Calculated properties

CaBe₂PAs (I4mm) by HSE06 -> calculated minimum direct band gap 1.392 eV
MgCu₂ZrTe₄ (I-42m) by PBEsol (remark: without LO-TO splitting) -> highest optical phonon frequency at Γ 247 cm^-1
CaPtGaAl₂ (I4mm) by MS2 -> V/N 19.3 A^3/atom
WMoRuNi (Pmm2) by MACE-MPA-0 (machine-learned potential) -> softest optical mode frequency at q = 0 (negative if unstable) 64.55 cm^-1
Pb₃Sn₃S₂Se₄ (P-3m1), +0.75% uniaxial strain along [1-100] by HISS+SOC (remark: doubtful: the gap is so narrow that the bands may be crossed or inverted) -> calculated minimum direct band gap 0.105 eV
Ni₄TiGe₃ (Im-3m) by PBEsol+DMFT -> maximum long-time d-shell magnetic moment in the paramagnetic phase 0.275 Bohr magnetons, maximum instantaneous local moment of a d shell 1.626 Bohr magnetons, quasiparticle mass enhancement 1/Z 1.277
ZnSnBi₂ (I-42d) by r2SCAN (remark: without LO-TO splitting) -> highest optical phonon frequency at Γ 170 cm^-1
AgTlGeF₆ (P312), -3% biaxial strain in the (0001) plane by DD-r2SCANH -> calculated bandgap 7.71 eV